First-principles data

With DFT-HSE06, we obtain for Cu3BaSi in No. 129 a theoretical band gap of 0.00 eV.

Calculations on Fe2RuCr in No. 123 with DFT-PBEsol (remark: doubtful) yield a cell volume per atom of 11.4 Å^3/atom.

Calculations on ZrAs2O6F2 in No. 164 ([0001] axis strained uniaxially by +1.2%) with G0W0+BSE yield a ground-state direct-exciton binding energy of 1.337 eV, an optical gap (lowest bright exciton) of 6.573 eV and an index of refraction n at a wavelength of 589 nm accounting for electron-hole attraction of 1.690.

Calculations on Sn3Ga3Cu4 in No. 156 with DFT-r2SCAN yield a cell volume per atom of 17.9 Å^3/atom.

With PBEsol+DMFT, we obtain for Ni6PdSi4 in No. 156 (cell parameters taken from PdNi6Ge4) a maximum PM-phase persistent d-shell moment of 0.144 μB, a largest instantaneous d-shell magnetic moment of 1.020 μB and a quasiparticle mass enhancement factor m*/m_b of 1.379.

With PBEsol+D3(BJ), we obtain for phenacite-type germanium(IV) nitride (+2.4% shear, axes [1-100] and [11-20]) an electron effective mass of 0.27 mₑ.

Calculations on HfCo2Si2 in No. 139 with DFT-HSE06 yield a theoretical band gap of 0.00 eV.

With DFT-HSE06, we obtain for V2U in No. 227 ([001] axis strained uniaxially by +4.5%) a near-Fermi-level density of states (DOS, window half-width ≈ 0.2 eV) of 1.380 states/eV per atom, a strain-induced change in total energy of 18.21 meV atom⁻¹ and a longitudinal stress in uniaxial tension (+) or compression (−) of 7.794 GPa.

Calculations on MnV4 in No. 87 with r2SCAN+rVV10 yield a near-Fermi-level density of states (DOS, window half-width ≈ 0.2 eV) of 1.035 states/eV per atom.

Calculations on SnNbMo2S8 in No. 38 with HSE06+D3(BJ) (remark: doubtful: it includes the strain energy of another functional's geometry) yield a ΔH_f of -0.67 eV atom⁻¹.

Calculations on yuanjiangite (SnAu) ((0001) in-plane biaxial strain of +2%, no out-of-plane cell relaxation) with CHGNet 0.3.0 (machine-learned potential) yield a strain-induced change in total energy of 6.992 meV atom⁻¹ and an average in-plane stress (tensile positive) of 1.934 GPa.

With DFT-r2SCAN, we obtain for IrGa2O6 in Pnnm a near-Fermi-level density of states (DOS, window half-width ≈ 0.4 eV) of 0.454 states/eV per atom.

Calculations on Cr3Si-type trimolybdenum silicide (-4.5% [001] uniaxial strain, lateral dimensions fixed) with M11-L (remark: doubtful) yield a near-Fermi-level density of states (DOS, window half-width ≈ 0.2 eV) of 0.427 states/eV per atom.

Calculations on ZrGe3 in No. 63 with DFT-HSE06 yield a ΔH_f of -0.40 eV atom⁻¹.

With rev-vdW-DF2, we obtain for ScGe2SbTe5 in No. 156 a hole eff. mass (directional harmonic avg.) of 0.129 mₑ.

With HSEsol, we obtain for Cu2Au3Ba in No. 191 (remark: doubtful: it relaxed to a cell whose proportions differ from the given one's by over 8%) a c33 of 148.6 GPa, a c44 of 31.46 GPa, a polycrystalline Poisson's ratio ν (Hill average) of 0.374, a polycrystalline longitudinal elastic wave velocity v_l of 3.299 km s⁻¹, a polycrystalline transverse sound velocity of 1.479 km s⁻¹ and an elastic Debye temperature θ_D of 185.2 K.

Calculations on ScMg2As2 in No. 164 ((10-10) in-plane biaxial strain of -3%, no out-of-plane cell relaxation) with vdW-DF-cx yield a near-Fermi-level density of states (DOS, window half-width ≈ 0.2 eV) of 0.426 states/eV per atom.

With B3PW91, we obtain for BiAs7S12 in No. 6 ((010) biaxial strain, ε = +0.8%) a theoretical band gap of 2.05 eV.

Calculations on Al5InAs3P3 in No. 156 (pressure: 6 GPa) with r2SCAN50 yield a cell volume per atom of 20.6 Å^3/atom.

With DFT-PBEsol, we obtain for Co2VSi3 in No. 160 ([0001] axis strained uniaxially by +1.5%) a theoretical band gap of 0.00 eV.

With DFT-PBEsol, we obtain for Pt6Te5S in No. 155 a min. optical phonon freq. at Γ (imag. as negative) of -58.52 cm-1.

With DFT-HSE06, we obtain for Ga4Al3P2As5 in R3m a theoretical band gap of 1.80 eV.

Calculations on Co5RuWNb in No. 25 with MACE-MPA-0 (machine-learned potential) yield a ΔH_f of -0.10 eV atom⁻¹.

With DFT-PBEsol, we obtain for Cu3AgCo in No. 160 ((0001) biaxial strain, ε = -2%) a near-Fermi-level density of states (DOS, window half-width ≈ 0.2 eV) of 0.562 states/eV per atom, a spin polarization near the Fermi level of -44.80 %, a largest atomic spin magnetic moment of 1.532 μB, a strain-induced change in total energy of 11.31 meV atom⁻¹ and an average in-plane stress (tensile positive) of -7.426 GPa.